DFT results

1. Fe-Ni compound FeNi<sub>7</sub> (space group P4/mmm), neutral nickel monovacancy (V<sub>Ni</sub>) (site 3 of 3), 32-atom simulation cell, Fe-rich chemical potentials: GGA-PBEsol formation energy 1.45 eV
2. MgSSe<sub>3</sub>Zn<sub>3</sub> (space group P3m1), neutral interstitial lithium atom (Li<sub>i</sub>), 32-atom supercell, referenced to the pure elements: r²SCAN formation energy 0.88 eV
3. O<sub>4</sub>SbV (space group I4<sub>1</sub>md), neutral oxygen monovacancy (v<sub>O</sub>) (next to 2 Sb and 1 V), 24-atom supercell, referenced to the pure elements: HSE (remark: doubtful: it includes the strain energy of another functional's geometry) formation energy 4.52 eV
4. Al<sub>2</sub>As<sub>3</sub>Ga<sub>4</sub>P<sub>3</sub> (space group Pm), neutral gallium on the arsenic site (Ga<sub>As</sub>) (site 2 of 3), 24-atom supercell, referenced to the pure elements: PET-OMAD-S (machine-learned potential) formation energy 1.91 eV